1. orthorhombic In2Sn5 (Immm, No. 71), (100) surface plane, film 6.7 angstroms in thickness: HSEsol (remark: doubtful: it includes the strain energy of another functional's geometry) surface formation energy 0.34 J/m2
2. tetragonal AgBSe2 (I-42d, No. 122): GGA-PBEsol (remark: doubtful: the cell is unstable against strain in DFT) elastic modulus C11 125.6 GPa, elastic modulus C12 75.37 GPa, elastic modulus C13 71.79 GPa, elastic modulus C33 90.22 GPa, elastic modulus C44 -21.71 GPa
3. trigonal CN6Ta5W2 (P3m1, No. 156): MACE-MPA-0 (machine-learned potential) B_0 353 GPa
4. monoclinic barium orthotitanate (P21/c, No. 14), substitutional Si impurity at the Ti site (Si_Ti), on 1 of 4 sublattice sites: GGA-PBEsol ΔE_sub 0.28 eV
5. cubic Ba2InO6Re (Fm-3m, No. 225), substitutional Pd impurity at the In site (Pd_In), on 1 of 4 sublattice sites: r²SCAN electronic DOS in a window of about ±0.4 eV centered on the Fermi energy 0.179 states/eV per atom, near-E_F spin polarization 91.01 %, net magnetic moment of the simulation cell (spin only) 5 μB, largest local magnetic moment (spin contribution) 1.235 μB
6. trigonal CMo2NTa2 (P-3m1, No. 164): revTPSS electronic DOS in a window of about ±0.4 eV centered on the Fermi energy 0.566 states/eV per atom
7. orthorhombic As4LaY3 (Cmmm, No. 65): r²SCAN electronic DOS in a window of about ±0.4 eV centered on the Fermi energy 0.079 states/eV per atom
8. monoclinic Cd4S3SnTe2 (Cm, No. 8), neutral Cd vacancy (V_Cd) (site 4 of 4), 30-atom simulation cell, with respect to the elemental phases: PET-OMat-S (machine-learned potential) ΔE_f 0.45 eV
9. monoclinic Pb3S5Zn2 (Cm, No. 8), substitutional Sb impurity at the S site (Sb_S) (site 3 of 5), on 1 of 15 sublattice sites: sX-LDA (remark: doubtful) net magnetic moment of the simulation cell (spin only) 1 μB
10. monoclinic CdPbS4Sn2 (Pm, No. 6), 2D sheet, N = 2 layers: r2SCAN+rVV10 mean distance to the closest neighbouring atom 2.677 angstrom, thickness t measured between outermost atomic centres 19.46 angstrom, avg. interlayer spacing 11.20 angstrom
11. orthorhombic N2TaZr3 (Cmcm, No. 63): HISS electronic DOS in a window of about ±0.4 eV centered on the Fermi energy 0.326 states/eV per atom
12. tetragonal AgTaZr (P4/nmm, No. 129), (100) surface plane, film 5.1 angstroms in thickness: r²SCAN electronic DOS in a window of about ±0.2 eV centered on the Fermi energy 0.981 states/eV per atom
13. RhFeNi2O6 (R3), neutral Fe-on-Rh antisite, 40-atom cell, from the pure elements: GGA-PBEsol (remark: doubtful) ΔE_f -1.25 eV
14. L12 Ni3Fe (Pm-3m), Na substituting for Ni, 1 in 24: GGA-PBEsol electronic DOS in a window of about ±0.4 eV centered on the Fermi energy 0.855 states/eV per atom, near-E_F spin polarization -58.97 %, net magnetic moment of the simulation cell (spin only) 37.52 μB, largest local magnetic moment (spin contribution) 2.907 μB
15. monoclinic Cu4W (Pm, No. 6), neutral Cu vacancy (V_Cu) (next to 8 Cu and 2 W), 30-atom host supercell: r2SCAN+D3(BJ)-ATM electronic DOS in a window of about ±0.4 eV centered on the Fermi energy 0.539 states/eV per atom
16. trigonal Ag3CoCu2 (P3m1, No. 156), (11-20) surface plane, film 4.1 angstroms in thickness: r²SCAN net magnetization 0.35 μB/atom